Simulation summary

MoCl5 adsorbed on a full inhibitor layer of butanethiol (bound by BuSH → C4H9S* + ½ H2; 6.1 per nm²) on clean (110) facet of W (in-plane cell area 1.48 nm², pressure of the gas 10 Pa) was studied in transition-state theory on optB88-vdW//r2SCAN+rVV10 (remark: not checked against measurements; each molecule is taken to wait as the bound ion; the adsorbed precursor is ionized, so this holds only at about one per cell; with estimated vibrations), where its log10 of the equilibrium fractional coverage of the molecular (non-dissociated) precursor state at 400 °C, ignoring its reactions equals -2.6. Within transition-state theory on optB88-vdW//r2SCAN+rVV10, tetrakis(tert-butoxo)hafnium adsorbed on chlorinated monoclinic HfO2(-111) surface with 2.3 terminal and 6.9 bridging Cl atoms per nm² (in-plane cell area 1.31 nm², pressure of the gas 10 Pa) (remark: not checked against measurements; includes the strain of a crowded layer) is found to have a log10 of the equilibrium fractional coverage of the molecular (non-dissociated) precursor state at 250 °C, ignoring its reactions of -3.7. Bis(ethylbenzene)molybdenum adsorbed on clean (111) facet of Cu (in-plane cell area 1.48 nm², pressure of the gas 10 Pa) was studied in transition-state theory on r2SCAN+rVV10 (remark: a structure isn't fully relaxed; crowded by its periodic images; the adsorbed molecule is an ion), where its log10 of the equilibrium fractional coverage of the molecular (non-dissociated) precursor state at 250 °C, ignoring its reactions equals 0.0. Tricarbonyl(trimethylenemethane)ruthenium adsorbed on a full inhibitor layer of butanethiol (bound by BuSH → C4H9S* + H*; 0.7 per nm²) on dried amorphous SiO2, with strained, exposed Si and 1.4 free OH per nm² (1.45 nm² cell, gas at 10 Pa) was studied in transition-state theory on rev-vdW-DF2//r2SCAN+rVV10 (remark: not checked against measurements; one patch of a glass that a learned potential made; the slab has a lower form; with estimated vibrations), where its log10 of the equilibrium fractional coverage of the molecular (non-dissociated) precursor state at 250 °C, ignoring its reactions equals -9.0. Bis(cyclopentadienyl)dimethylhafnium adsorbed on a full inhibitor layer of butanethiol (bound by BuSH → C4H9S* + ½ H2; 5.7 per nm²), less one molecule per cell, on clean (0001) facet of Ru (in-plane cell area 1.57 nm², pressure of the gas 10 Pa) was studied in transition-state theory on optB88-vdW//r2SCAN+rVV10 (remark: not checked against measurements; with estimated vibrations), where its log10 of the equilibrium fractional coverage of the molecular (non-dissociated) precursor state at 250 °C, ignoring its reactions equals -6.2. Within transition-state theory on ωB97M-V//r2SCAN+rVV10, H2 adsorbed on a full inhibitor layer of (dimethylamino)dimethyl(octyl)silane (bound by SiMe2(nOct)(NMe2) + H* → SiC10H23* + C2H7N; 2.7 per nm²) on amorphous Al2O3 with 7.2×10¹⁴ OH/cm² (in-plane cell area 1.11 nm², pressure of the gas 10 Pa) (remark: r2SCAN+rVV10 missed its lab check on layers' densities and losses; includes a surface proton's move; one patch of a glass that a learned potential made; the slab has a lower form) is found to have a log10 of the equilibrium fractional coverage of the molecular (non-dissociated) precursor state at 250 °C, ignoring its reactions of -7.8. Within transition-state theory on optB88-vdW//r2SCAN+rVV10, tricarbonyl(trimethylenemethane)ruthenium adsorbed on a full inhibitor layer of pyridine (bound by pyridine → C5H4N* + ½ H2; 4.2 per nm²) on clean (111) facet of Pt (in-plane cell area 1.67 nm², pressure of the gas 10 Pa) (remark: not checked against measurements; with estimated vibrations) is found to have a log10 of the equilibrium fractional coverage of the molecular (non-dissociated) precursor state at 250 °C, ignoring its reactions of -8.4. Within transition-state theory on optB88-vdW//r2SCAN+rVV10, tris(methylcyclopentadienyl)yttrium adsorbed on a full inhibitor layer of aniline (bound by aniline → C6H6N* + ½ H2; 4.5 per nm²) on bare TiN(100) (1.78 nm² cell, gas at 10 Pa) (remark: not checked against measurements; with estimated vibrations) is found to have a log10 of the equilibrium fractional coverage of the molecular (non-dissociated) precursor state at 250 °C, ignoring its reactions of -7.9. Within transition-state theory on rev-vdW-DF2//r2SCAN+rVV10, H2 adsorbed on a-Ta2O5 (4.7 OH nm⁻²) bearing Mo(cht)(CO)2* from Mo(cht)(CO)3 → Mo(cht)(CO)2* + CO (in-plane cell area 1.27 nm², pressure of the gas 10 Pa) (remark: not checked against measurements; one patch of a glass that a learned potential made; the slab has a lower form) is found to have a log10 of the equilibrium fractional coverage of the molecular (non-dissociated) precursor state at 250 °C, ignoring its reactions of -8.9. Within transition-state theory on rev-vdW-DF2//r2SCAN+rVV10, tetrakis(ethylmethylamido)hafnium adsorbed on disordered RuO2 layer on Ru(0001), with 3.8 OH per nm² (a model of ruthenium's native oxide) (1.57 nm² cell, gas at 10 Pa) (remark: not checked against measurements; a lower, reacted state exists; includes a change of the surface's moments; includes a rearrangement of the surface; its electronic state is in doubt; one patch of a glass that a learned potential made) is found to have a log10 of the equilibrium fractional coverage of the molecular (non-dissociated) precursor state at 250 °C, ignoring its reactions of -0.2. MoO2Cl2 adsorbed on a full inhibitor layer of aniline (bound by aniline → C6H6N* + H*; 2.7 per nm²), less one molecule per cell, on unpassivated (010)-oriented NiSi (Pnma axes, with b the smallest lattice constant) (in-plane cell area 1.13 nm², pressure of the gas 10 Pa) was studied in transition-state theory on optB88-vdW//r2SCAN+rVV10 (remark: not checked against measurements; the slab has a lower form; with estimated vibrations), where its log10 of the equilibrium fractional coverage of the molecular (non-dissociated) precursor state at 400 °C, ignoring its reactions equals 0.0. Within transition-state theory on rev-vdW-DF2//r2SCAN+rVV10, bis(ethylcyclopentadienyl)ruthenium adsorbed on a full inhibitor layer of (dimethylamino)trimethylsilane (bound by SiMe3(NMe2) + H* → SiC3H9* + C2H7N; 2.5 per nm²) on amorphous Si2N2O with 1.7 NH2, 3.4 OH and 3.4 NH per nm² (1.18 nm² cell, gas at 10 Pa) (remark: not checked against measurements; one patch of a glass that a learned potential made; the slab has a lower form; with estimated vibrations) is found to have a log10 of the equilibrium fractional coverage of the molecular (non-dissociated) precursor state at 250 °C, ignoring its reactions of -9.5. Bis(ethylcyclopentadienyl)ruthenium adsorbed on a full inhibitor layer of bis(dimethylamino)dimethylsilane (bound by SiMe2(NMe2)2 + H* → SiC4H12N* + C2H7N; 2.0 per nm²), less one molecule per cell, on model native oxide of Mo: a-MoO3, 4.1 OH nm⁻² (in-plane cell area 1.46 nm², pressure of the gas 10 Pa) was studied in transition-state theory on HSE06-D3(BJ)//r2SCAN+rVV10 (remark: not checked against measurements; one patch of a glass that a learned potential made; the adsorbed precursor is ionized, so this holds only at about one per cell; with estimated vibrations), where its log10 of the equilibrium fractional coverage of the molecular (non-dissociated) precursor state at 250 °C, ignoring its reactions equals -6.7. Within transition-state theory on rev-vdW-DF2//r2SCAN+rVV10, MoO2Cl2 adsorbed on a full inhibitor layer of pinacolborane (bound by HBpin → BC6H12O2* + ½ H2; 2.6 per nm²) on clean (110) facet of Mo (in-plane cell area 1.54 nm², pressure of the gas 10 Pa) (remark: not checked against measurements; its electronic state is in doubt; the adsorbed precursor is ionized, so this holds only at about one per cell; with estimated vibrations) is found to have a log10 of the equilibrium fractional coverage of the molecular (non-dissociated) precursor state at 400 °C, ignoring its reactions of -6.5. Within transition-state theory on optB88-vdW//r2SCAN+rVV10, bis(ethylcyclopentadienyl)ruthenium adsorbed on a full inhibitor layer of octylphosphonic acid (bound by OctPO3H2 + NH2* → PC8H18O3* + NH3; 4.3 per nm²) on NH2/NH-terminated amorphous Si3N4 (4.3 NH2/nm², 4.3 NH/nm²) (in-plane cell area 1.16 nm², pressure of the gas 10 Pa) (remark: not checked against measurements; one patch of a glass that a learned potential made; the slab has a lower form; with estimated vibrations) is found to have a log10 of the equilibrium fractional coverage of the molecular (non-dissociated) precursor state at 250 °C, ignoring its reactions of -7.3. H2O adsorbed on a full inhibitor layer of butylphosphonic acid (bound by BuPO3H2 + H* → PC4H10O3* + H2; 5.1 per nm²) on silicon (100) surface, 2×1 dimer reconstruction, with one hydrogen atom on each dimer atom (in-plane cell area 1.18 nm², pressure of the gas 10 Pa) was studied in transition-state theory on HSE06-D3(BJ)//r2SCAN+rVV10 (remark: r2SCAN+rVV10 missed its lab check on layers' densities and losses), where its log10 of the equilibrium fractional coverage of the molecular (non-dissociated) precursor state at 250 °C, ignoring its reactions equals -9.2. Within transition-state theory on optB88-vdW//r2SCAN+rVV10, tetrakis(dimethylamido)hafnium adsorbed on a full inhibitor layer of butylphosphonic acid (bound by BuPO3H2 + OH* → PC4H10O3* + H2O; 1.4 per nm²) on a-WO3 with 4.1 OH/nm² (W native oxide model) (in-plane cell area 1.46 nm², pressure of the gas 10 Pa) (remark: not checked against measurements; one patch of a glass that a learned potential made; with estimated vibrations) is found to have a log10 of the equilibrium fractional coverage of the molecular (non-dissociated) precursor state at 250 °C, ignoring its reactions of -4.8. Bis(cyclopentadienyl)ruthenium adsorbed on Si0.5Ge0.5(100)-(2×1), with one H on each dimer atom (1.22 nm² cell, gas at 10 Pa) was studied in transition-state theory on optB88-vdW//r2SCAN+rVV10 (remark: not checked against measurements; one random arrangement of the alloy), where its log10 of the equilibrium fractional coverage of the molecular (non-dissociated) precursor state at 250 °C, ignoring its reactions equals -6.4. HfCl4 adsorbed on a full inhibitor layer of butanethiol (bound by BuSH + OH* → C4H9S* + H2O; 5.8 per nm²) on hydroxylated h-La2O3(0001) with 10.0 OH nm⁻² (in-plane cell area 1.20 nm², pressure of the gas 10 Pa) was studied in transition-state theory on optB88-vdW//r2SCAN+rVV10 (remark: not checked against measurements; the slab has a lower form; the surface has many forms, and lower ones may exist; with estimated vibrations), where its log10 of the equilibrium fractional coverage of the molecular (non-dissociated) precursor state at 250 °C, ignoring its reactions equals -8.9.